HSE06 run on BaCd3Te4 [P4/mmm], on the lattice of BaCa3Te4 finished: theoretical bandgap = 0.00 eV